the elementary step BNB* + * → BN* + B* on Ir(211) was studied in RPBE//rev-vdW-DF2 (remark: not checked against measurements), where its reaction energy with each species adsorbed separately equals -0.61 eV.
PdTeI (P42/mmc) (structure optimized with r2SCAN) was studied in PBEsol (remark: without dispersion, so weakly bound layers or chains may lie too far apart), where its G/A (ballistic) across (001) equals 0.516 ×10¹⁵ S/m², its G/A (ballistic) across (100) equals 0.0829 ×10¹⁵ S/m², its G/A (ballistic) across (110) equals 0.0844 ×10¹⁵ S/m², its G/A (ballistic) across (101) equals 0.429 ×10¹⁵ S/m² and its G/A (ballistic) across (111) equals 0.377 ×10¹⁵ S/m².
the MnP-type NiSi(010) / 4 atomic planes of hcp Ti(0001) / bcc W(110) junction (listed from the bottom up, matched at 3:12:13 surface cells, strained by up to 2.9%, each crystal's close-packed rows turned from the last one's by 13° then 0°) was studied in PBEsol + Landauer transport (remark: the same calculation in r2SCAN missed its lab check on sharp joins of pure metals; an idealized interface; its magnetic state is unsure), where its AR_↑ equals 8.55 fΩ m² and its spin-down channel area-specific resistance equals 8.55 fΩ m².
CH3CH2CH2 on Rh(111) was studied in r²SCAN+rVV10//rev-vdW-DF2 (remark: the same calculation in rev-vdW-DF2 missed its lab check; the slab's lower magnetic state isn't used), where its formation energy referenced to gas-phase CH4 and H2 equals 1.50 eV.
Within RPBE on r²SCAN+rVV10 geometries, a shorted capacitor of polar (Pca21) HfO2 (111) between V-ended VN(111) electrodes (6 cation planes thick, rock-salt VN strained to fit the film, abrupt single-domain model, polarization counted from cubic fluorite) (remark: the same calculation in r2SCAN+rVV10 missed its lab check; the electrode is strained by up to 7.3%; an electrode reconstructed; includes any change in the interface's bonding) is found to have a change in the interfacial barrier EC − EF on ferroelectric switching (P away from minus toward the electrode) of -0.15 eV.
Within r²SCAN+rVV10//rev-vdW-DF2, the decomposition of the HCl adsorbate to Cl and H adatoms on mixed Co/Si-terminated CoSi2(110) (remark: not checked against measurements) is found to have a reaction energy with each species adsorbed separately of -1.31 eV.
Within r²SCAN+rVV10 on rescaled PBEsol geometries, the (775) facet of Ag (Fm-3m) (unreconstructed (111) vicinal) (remark: not checked against measurements) is found to have a work function of 4.38 eV. In experiments on Ag (Fm-3m), the work function is 4.7 eV (mean of literature values).
Within transition-state theory on HSE06-D3(BJ)//r²SCAN+rVV10, the reaction [C2H3O2]* + Ru(dmpd)2 → dmpd* + [C2H3O2]Ru(dmpd) (Ru(dmpd)2 = bis(2,4-dimethylpentadienyl)ruthenium) at a full inhibitor layer of acetic acid (bound by AcOH + NH2* → C2H3O2* + NH3; 4.3 per nm²), less one molecule per cell, on a-Si3N4 with an areal density of 4.3 per nm² for NH2 and 4.3 per nm² for NH (1.16 nm² surface unit cell, gas-phase pressure of 10 Pa) (remark: not checked against measurements; from a constrained structure, not a true saddle; its edge-sharing tetrahedra may be unusually reactive; one patch of a glass that a learned potential made; the final products' energy is unknown; the slab has a lower form; with estimated vibrations) is found to have a log10(net TOF / s⁻¹) at 150 °C, without competing reactions of -48.5, a log10(net TOF / s⁻¹) at 250 °C, without competing reactions of -39.7 and a log10(net TOF / s⁻¹) at 350 °C, without competing reactions of -33.6.
One N2 molecule in H12Si108 model of a-Si:H with 10% H was studied in transition-state theory on r²SCAN+rVV10 (remark: not checked against measurements; a learned potential made the glass; for the intact gas, which may also react with the glass; may be too low, as a cell with no path isn't counted; uncertain by an order of magnitude or more; a real film may be far more permeable; in some cells the gas is partly an ion, which semilocal DFT favours), where its common logarithm of the infinite-dilution permeability in mol m⁻¹ s⁻¹ Pa⁻¹ at T = 25 °C (median of 3 supercells) equals -59.5, its common logarithm of the infinite-dilution permeability in mol m⁻¹ s⁻¹ Pa⁻¹ at T = 200 °C (median of 3 supercells) equals -43.2 and its common logarithm of the infinite-dilution permeability in mol m⁻¹ s⁻¹ Pa⁻¹ at T = 400 °C (median of 3 supercells) equals -35.0.
Cu on the Al site in Al3Ti (I4/mmm) (Al 2b site, D0_22 structure) was studied in r2SCAN (remark: not checked against measurements), where its formation energy relative to the most stable Cu site in the extreme Al-rich limit, where a native defect has zero formation energy equals 1.45 eV, its formation energy relative to the most stable Cu site in the extreme Ti-rich limit, where a native defect has zero formation energy equals 0.38 eV and its relative formation energy of Cu (most stable site = 0) at chemical potentials midway between the two limits equals 0.38 eV.
Tetrakis(dimethylamido)titanium adsorbed on bare tungsten(110) (cell footprint 1.13 nm²) was studied in r²SCAN+rVV10, where its adsorption-induced dipole moment per cell, positive if its positive end points away from the surface equals 1.11 e Å, its work-function shift on adsorption equals -1.79 eV, its ZPE correction to the adsorption energy equals 0.06 eV and its harmonic ΔS of adsorption at 250 °C and 1 bar equals -307 J/(mol K).
aqueous H2O2 oxidation of the Ge–H bond in the SiGe model cluster Ge(SiH3)(OH)2–H (3 extra explicit waters, c(etchant) = 1 mol/L, oxidation in one step) was studied in r²SCAN-D4/SMD//B3LYP-D4 (remark: this method missed its lab check; B3LYP-D4 and ωB97M-V disagree, so the saddle may be misplaced; ωB97M-V's barriers for Ge and SiGe are far above those from measured etch rates), where its overall free-energy barrier ΔG‡ (25 °C, largest climb from the reactants or any earlier minimum) equals 79.3 kJ mol⁻¹ and its log10 of the per-bond transition state theory rate in s⁻¹ at 25 °C in 1 M etchant equals -1.1.
Within ωB97M-V without VV10//ωB97X-D3(BJ), gaseous SiMe(OH)3 (name: trihydroxy(methyl)silane) is found to have a μ of 1.40 D.
Within ωB97M-V//r²SCAN+rVV10, CH2F2 adsorbed on the amorphous HfO2 surface carrying 6.7 OH per square nanometre (not dissociated, surface concentration 0.84E14 cm-2) (remark: not checked against measurements; one small patch, and a learned potential made the glass) is found to have an adsorption energy (negative if bound) of -0.69 eV.
Within r²SCAN ΔSCF on r²SCAN+rVV10 geometries, an N atom (in C10H31N5Ta; bonded to H, 2 C and Ta) of reacted Ta(NMe2)5 (turned into C10H31N5Ta (with H from the slab, on O)) on a-SiO2 (4.1 OH/nm²) (surface coverage 0.69 nm⁻²) (remark: its lab check passed, but had no case like this; one small patch, and a learned potential made the glass; the surface is metastable, as it has a lower form; other products may be lower) is found to have a N 1s binding energy (referenced to the vacuum level of the adsorbate-free surface, calibrated to one measured line) of 404.93 eV.
the reaction Ru(Me-amd)* + O* → Ru(CH3NC(CH3)NCH2)* + OH* on Ru(10-11) (Me-amd: N,N'-dimethylacetamidinate) was studied in optB88-vdW//rev-vdW-DF2 (remark: the same calculation in rev-vdW-DF2 missed its lab check), where its activation energy Ea (reference: reactants adsorbed separately) equals 1.47 eV.